compound	symmetry	system	functional	remark	ΔE_sub [eV]
Zr₆CoSn₂	P-62m	sodium atom occupying a zirconium lattice site (13-fold site), 1/18 substitution	r2SCAN+SOC	doubtful: it includes the strain energy of another functional's geometry	1.9
ThIn₂PbTe₄	P2/m	antimony atom occupying a tellurium lattice site (next to 3 In, 2 Pb and 1 Th), 1/16 substitution	GGA-PBEsol	-	1.0